Computed values

| compound | symmetry | case | functional | density of states within about 0.4 eV of the Fermi level [states/eV per atom] | spin polarisation near the Fermi level [%] | largest spin moment on one atom [μB] | measured |
|---|---|---|---|---|---|---|---|
| CuAl2-type CrSb2 | I4/mcm | moments aligned ferromagnetically | GGA-PBE | 0.688 | 23.07 | 2.230 | CrSb2 (phase not stated): ordered moment 1.94 μB (for Cr, 4 K, neutron diffraction) |